## tetragonal Cu2 Ge1 Se4 (I4̄2m), (101) facet, film thickness 9.5 Å
GGA-PBE results
work function: 5.24 eV

## cubic Cd1 O1 (Fm3̄m), (001) facet, film thickness 14.1 Å
WC results
work function: 4.97 eV

## VSnSe4 (P2/m), sheet, 2 layers
DFT-LDA results
work function: 5.67 eV

## monoclinic Mo1 Se4 Ta1 (C2/m), 2D slab, 3-layer
DFT-LDA results
work function: 5.79 eV

## monoclinic C5 W6 (C2/m), (110) facet, film thickness 4.4 Å
GGA-PBEsol results
work function: 4.34 eV

## orthorhombic Ca1 Se4 Zn3 (Amm2), (010) facet, film thickness 15.2 Å
GGA-PBE results
work function: 4.55 eV

## hcp Mg (P6₃/mmc), (0001) facet, film thickness 15.4 Å
rSCAN results
work function: 3.83 eV
measured: work function 3.86 eV (hcp, (0001) face)

## orthorhombic ordered PtGe₀.₅Si₀.₅ (Pmn2₁), (100) facet, film thickness 9.1 Å
rSCAN results
work function: 5.00 eV